{"formula": "Cu-Co-Ni compound Cu2CoNi", "sg": "P2/m", "xc": "DFT (PBE)", "E_f [eV per atom]": 0.14}
{"formula": "hafnium zirconium titanium nitride (HfZrTiN3)", "sg": "P3m1", "xc": "RPBE", "remark": "doubtful: it includes the strain energy of another functional's geometry", "E_f [eV per atom]": -1.51}
{"formula": "Ti6C5N", "sg": "P-3m1", "xc": "SevenNet-0 (machine-learned potential)", "E_f [eV per atom]": -1.08}
{"formula": "V4CN3", "sg": "Cmmm", "xc": "SevenNet-0 (machine-learned potential)", "remark": "doubtful: it relaxed to a cell whose proportions differ from the given one's by over 8%", "E_f [eV per atom]": -0.89}
{"formula": "Ti-Ta-Ag compound TiTaAg2", "sg": "P2/m", "xc": "DFT (LDA)", "E_f [eV per atom]": 0.18}
{"formula": "Al3GaP2Sb2", "sg": "R3m", "xc": "DFT (PBE)", "E_f [eV per atom]": -0.27}
{"formula": "platinum palladium nickel silicide (PtPd2Ni5Si8)", "sg": "Pm", "xc": "PET-OMat-S (machine-learned potential)", "E_f [eV per atom]": -0.49}
{"formula": "SnGeSSe", "sg": "Pm", "xc": "DFT (r2SCAN)", "remark": "doubtful: it includes the strain energy of another functional's geometry", "E_f [eV per atom]": -0.34}
{"formula": "hafnium niobium oxide (HfNb3O8)", "sg": "Immm", "xc": "DFT (PBEsol)", "E_f [eV per atom]": -2.84}
{"formula": "Si2GeP4", "sg": "P21/m", "xc": "PBE+D3", "remark": "doubtful: it includes the strain energy of another functional's geometry", "E_f [eV per atom]": 0.13}
{"formula": "Sn4GeSTe4", "sg": "R3m", "xc": "SevenNet-0 (machine-learned potential)", "E_f [eV per atom]": -0.28}
{"formula": "Fe-Ir-Ni compound Fe2IrNi2", "sg": "R-3m", "xc": "DFT (PBEsol)", "remark": "not the ground state", "E_f [eV per atom]": 0.05}
{"formula": "potassium calcium vanadium oxide (K3Ca2VO6)", "sg": "Fddd", "xc": "PBE+U", "E_f [eV per atom]": -2.44}
{"formula": "tantalum niobium oxide (TaNbO5)", "sg": "I4mm", "xc": "SevenNet-0 (machine-learned potential)", "E_f [eV per atom]": -2.62}
{"formula": "Ti5CN4", "sg": "C2/m", "xc": "DFT (LDA)", "remark": "doubtful: it includes the strain energy of another functional's geometry", "E_f [eV per atom]": -2.02}
{"formula": "V-Mn compound VMn2", "sg": "P-3m1", "xc": "PET-OMat-S (machine-learned potential)", "E_f [eV per atom]": 0.08}
{"formula": "LaAlNb2O8", "sg": "C2", "xc": "DFT (r2SCAN)", "remark": "doubtful: it includes the strain energy of another functional's geometry", "E_f [eV per atom]": -3.07}
{"formula": "Al6P4SbAs", "sg": "Cm", "xc": "PET-OMAD-S+D3(BJ) (machine-learned potential)", "E_f [eV per atom]": -0.39}
{"formula": "Fe-Pt-Ni compound FePtNi6", "sg": "Cmcm", "xc": "PET-OMat-S (machine-learned potential)", "E_f [eV per atom]": -0.07}
{"formula": "ZnPb2SeTe2", "sg": "I4mm", "xc": "DFT (LDA)", "remark": "doubtful: it includes the strain energy of another functional's geometry", "E_f [eV per atom]": -0.26}
{"formula": "Li-Cu-Cd compound LiCu6Cd", "sg": "P4/mmm", "xc": "DFT (PBEsol)", "E_f [eV per atom]": 0.03}
{"formula": "Ag-Cu-Sn compound Ag2CuSn", "sg": "P3m1", "xc": "DFT (PBE)", "E_f [eV per atom]": 0.15}
{"formula": "GaBNP", "sg": "R3m", "xc": "SevenNet-l3i5+D3(BJ) (machine-learned potential)", "E_f [eV per atom]": -0.44}
{"formula": "Na-Zn-Ga compound NaZnGa8", "sg": "C2/m", "xc": "PET-MAD-S 1.6 (machine-learned potential)", "E_f [eV per atom]": -0.02}